First-principles data

formula & system & functional & remark & (3+/2+) CTL above the VBM [eV] & pressure coefficient of the energy separation from the VBM up to the (+3/+2) level [meV/GPa] & ∂(E_CBM − ε(+3/+2))/∂P [meV/GPa] \\
\hline
monoclinic HfO2 & pair made of an O monovacancy and an O monovacancy, ground-state structure at each charge state q & DD-r²SCAN & the pair may not be bound; its two charges lie on unlike sites or axes; not checked against measurements & 3.96 & 0 & 8 \\